Computed values

With r²SCAN, we obtain for Ag$_4$GeSiSb$_4$ (space group Amm2) a near-Fermi-level density of states (DOS, window half-width ≈ 0.2 eV) of 0.313 states/eV per atom.

Calculations on RhCuAl$_2$ (space group Fm-3m) (applied [001]–[110] shear of +2.25%) with AM05 yield a near-Fermi-level density of states (DOS, window half-width ≈ 0.2 eV) of 0.351 states/eV per atom, an average Fermi velocity of 8.467 10⁵ m/s, a strain energy E$_s$ of 2.128 meV/atom and a shearing stress of 2.422 GPa.

Calculations on CoZrH$_3$ (space group Cmcm) (FM spin arrangement) with LDA yield a near-Fermi-level density of states (DOS, window half-width ≈ 0.2 eV) of 0.506 states/eV per atom.

With GGA-PBEsol, we obtain for ε-Cu3Sn (space group Pmmn) (-1.2% biaxial strain in the (001) plane) a near-Fermi-level density of states (DOS, window half-width ≈ 0.2 eV) of 0.264 states/eV per atom, a strain energy E$_s$ of 2.179 meV/atom and a mean biaxial stress (tension positive) of -1.906 GPa.

Calculations on PtNi$_5$Al$_2$ (space group R-3m) (same cell size and shape as PtCu$_5$Al$_2$) with GGA-PBE (remark: doubtful) yield a near-Fermi-level density of states (DOS, window half-width ≈ 0.2 eV) of 0.849 states/eV per atom.

Calculations on LaMg (space group Pm-3m) (same cell size and shape as LaZn) with GGA-PBE yield a near-Fermi-level density of states (DOS, window half-width ≈ 0.2 eV) of 0.895 states/eV per atom and an average Fermi velocity of 4.427 10⁵ m/s.

Calculations on Ti$_4$CrAlN$_2$ (space group P-6m2) with WC yield a near-Fermi-level density of states (DOS, window half-width ≈ 0.2 eV) of 0.643 states/eV per atom, a spin polarization near the Fermi level of 0.56 % and a largest local spin magnetic moment μ$_{spin}$ of 2.434 Bohr magnetons.

Calculations on AgCu$_4$PdSn$_2$ (space group R3m) with r²SCAN yield a near-Fermi-level density of states (DOS, window half-width ≈ 0.2 eV) of 0.261 states/eV per atom.

With GGA-PBEsol, we obtain for Hg₄S₂SeTe (space group #42) a near-Fermi-level density of states (DOS, window half-width ≈ 0.2 eV) of 0.468 states/eV per atom.

Calculations on HfSnSe$_4$ (space group P4/mmm) (under an applied pressure of 1 GPa) with LDA yield a near-Fermi-level density of states (DOS, window half-width ≈ 0.2 eV) of 0.587 states/eV per atom.

With SCAN, we obtain for TaNb3C2N2 (space group I4/mmm) (-1.5% biaxial strain in the (001) plane) a near-Fermi-level density of states (DOS, window half-width ≈ 0.2 eV) of 0.384 states/eV per atom.

Calculations on PbSrRu2O6 (space group P4mm) (on the lattice of PbSrSn2O6) with LDA yield a near-Fermi-level density of states (DOS, window half-width ≈ 0.2 eV) of 0.743 states/eV per atom, a spin polarization near the Fermi level of 3.44 % and a largest local spin magnetic moment μ$_{spin}$ of 1.104 Bohr magnetons.

Calculations on Ga2B2N3P (space group P3m1) with PBE+D3(BJ) yield a near-Fermi-level density of states (DOS, window half-width ≈ 0.2 eV) of 0.257 states/eV per atom.

Calculations on In$_2$AsSb (space group C222) (ε_[100] = -1%, uniaxial) with GGA-PBE yield a near-Fermi-level density of states (DOS, window half-width ≈ 0.2 eV) of 0.418 states/eV per atom, a strain energy E$_s$ of 0.591 meV/atom and a σ$_{uniaxial}$ (tensile > 0) of -0.574 GPa.

Calculations on Mn$_2$HgCd (space group Fm-3m) (ε_[111] = -1.2%, uniaxial) with LDA yield a near-Fermi-level density of states (DOS, window half-width ≈ 0.2 eV) of 0.545 states/eV per atom, an average Fermi velocity of 4.472 10⁵ m/s and a largest local spin magnetic moment μ$_{spin}$ of 4.085 Bohr magnetons.

Calculations on HfZr$_2$Nb$_2$N$_5$ (space group R3m) (ε_[0001] = -1%, uniaxial) with r²SCAN yield a near-Fermi-level density of states (DOS, window half-width ≈ 0.2 eV) of 0.341 states/eV per atom, a strain energy E$_s$ of 1.095 meV/atom and a σ$_{uniaxial}$ (tensile > 0) of -2.862 GPa.

With GGA-PBE, we obtain for MoAlN$_2$ (space group P4/mmm) (same cell size and shape as MoVN$_2$) (remark: doubtful) a near-Fermi-level density of states (DOS, window half-width ≈ 0.2 eV) of 0.516 states/eV per atom.

With GGA-PBEsol, we obtain for Ag$_2$CuSn (space group P3m1) (under an applied pressure of 5 GPa) (remark: doubtful) a near-Fermi-level density of states (DOS, window half-width ≈ 0.2 eV) of 0.301 states/eV per atom.

With GGA-PBE, we obtain for RuCoCuAl$_3$ (space group Amm2) (ε_[100] = +2.4%, uniaxial) a near-Fermi-level density of states (DOS, window half-width ≈ 0.2 eV) of 0.455 states/eV per atom, a spin polarization near the Fermi level of -13.90 %, a largest local spin magnetic moment μ$_{spin}$ of 0.511 Bohr magnetons, a strain energy E$_s$ of 3.113 meV/atom and a σ$_{uniaxial}$ (tensile > 0) of 3.356 GPa.

Calculations on CdAl (space group R-3m) with optB88-vdW yield a near-Fermi-level density of states (DOS, window half-width ≈ 0.2 eV) of 0.380 states/eV per atom and an average Fermi velocity of 12.94 10⁵ m/s.

Calculations on ZrTaSi$_4$ (space group F222) with GGA-PBE yield a near-Fermi-level density of states (DOS, window half-width ≈ 0.2 eV) of 0.219 states/eV per atom.

Calculations on La$_2$AlRuO$_6$ (space group P4/mmm) (under an applied pressure of 1.5 GPa) with LDA yield a near-Fermi-level density of states (DOS, window half-width ≈ 0.2 eV) of 0.344 states/eV per atom.

Calculations on BaTaO$_3$ (space group Pm-3m) (-2% equibiaxial strain in (001)) with GGA-PBEsol yield a near-Fermi-level density of states (DOS, window half-width ≈ 0.2 eV) of 0.220 states/eV per atom, a strain energy E$_s$ of 16.06 meV/atom and a mean biaxial stress (tension positive) of -9.630 GPa.

With r²SCAN+rVV10, we obtain for hcp Au (space group P6$_3$/mmc) a near-Fermi-level density of states (DOS, window half-width ≈ 0.2 eV) of 0.282 states/eV per atom and an average Fermi velocity of 13.87 10⁵ m/s.